According to optPBE-vdW, InKO₂ in #194 has a volume of 15 Å3/atom.